Compound  Case  Theory  Remark  Result
MoNCl₂* dissociation to MoCl₂* and N* on β-Mo₂N(001) (Mo/N termination)  -  r2SCAN+rVV10//rev-vdW-DF2  the same calculation in rev-vdW-DF2 missed its lab check; the saddle has no imaginary mode on a rigid slab; an earlier saddle may be higher  barrier height from the adsorbed reactant to the transition state 1.31 eV
am-Ga₂O₃  O atom (bonded to 4 Ga; 3.39 Å from the defect) at interstitial H (charge +1; as a hydroxyl; nearest metals Ga at 2.5 Å, Ga at 2.7 Å, Ga at 2.8 Å, Ga at 2.8 Å and Ga at 2.8 Å)  HSE06 on r2SCAN geometries  such values missed their lab check; a learned potential made the glass  C_Q(¹⁷O) 2.87 MHz
amorphous indium gallium zinc oxide with an atomic ratio of In:Ga:Zn = 1:1:2  O atom (bonded to 1 Ga and 2 Zn; 3.40 Å from the defect) at an O vacancy (charge 0; the missing O was bonded to 2 In and 1 Ga; nearest metals In at 2.0 Å, In at 2.4 Å, Ga at 2.6 Å, Zn at 3.1 Å and In at 3.8 Å)  r2SCAN  not checked against measurements; a learned potential made the glass; with the core hole its sign may differ  initial-state contribution to the O 1s binding energy shift from the average over O atoms in the defect-free film -0.12 eV; initial-state chemical shift of the O 1s XPS binding energy from the same atom's defect-free value 0.16 eV
a-InGaO (In:Ga = 1:1)  Ga atom (neighbours O at 1.82, 1.83 and 1.90 Å; nearest metal Ga at 3.15 Å; 1.87 Å from the defect) with the most spin in its sphere at an O vacancy (charge +1; the missing O was bonded to 3 Ga; nearest metals Ga at 1.9 Å, Ga at 2.1 Å, Ga at 2.3 Å, Ga at 3.3 Å and In at 3.4 Å)  LAK on r2SCAN geometries  a learned potential made the glass; the structure isn't a minimum in HSE06; it may ionize in a larger cell; this form is never the stable one in HSE06  s-orbital spin population in the atom's PAW sphere 0.087 electrons; atomic p spin population (PAW sphere) 0.086 electrons; n_d↑ − n_d↓ in the atom's PAW sphere 0.008 electrons